Calculated properties

When Cu2ZnGeSe4 (space group #42) is calculated with r2SCAN meta-GGA (remark: doubtful: so small a gap may close between the k-points), the median energy of the optical transitions is 3.307 eV.

We ran rev-vdW-DF2 on Hf2TiPtS8 (space group #10) and found that its median energy of the optical transitions is 2.666 eV.

We ran SCAN+rVV10 on MgP4 (space group P21/c) and found that its median energy of the optical transitions is 4.924 eV.

When MgHfN2 (space group #43) is calculated with r2SCAN meta-GGA, the median energy of the optical transitions is 6.865 eV.